Simulation summary

1. amorphous SiO2 with 4.1 Si-CH3 per nm², N atom (in a molecule with no bond to the surface; bonded to C and N) of intact adsorbed 1,2,4-triazole, coverage 0.69 per nm²: HSE06 ΔSCF on r²SCAN+rVV10 geometries (remark: not checked against measurements; one small patch, and a learned potential made the glass) core-level N 1s binding-energy shift (relative to N bonded to C and N in gaseous triazole) -1.77 eV